1. CH4(ads) on CH-precovered Rh(111) with a CH areal density of 4.0 × 10^14 cm⁻², 1.01 nm² cell: RPBE//rev-vdW-DF2 (remark: the same calculation in rev-vdW-DF2 missed its lab check on clean surfaces) adsorption energy ΔE_ads (exothermic negative) 0.09 eV, adsorption energy penalty vs. the clean surface (positive = weaker binding) -0.02 eV